TaNi2 (I4/mmm) was studied in r²SCAN, where its average energy of a set of vacancies equals 2.34 eV.
MgIrO4 (P2/c, #13) was studied in HSE, where its magnetic moment per atom equals 0.00 Bohr magnetons per atom.
Within DD-RSH-CAM with spin-orbit coupling, CdAl4As4S (Cm, #8) is found to have a calculated energy gap of 2.52 eV.
TbSbTe3 (R3m, #160) was studied in r2SCAN+rVV10, where its bulk elastic modulus equals 31 GPa.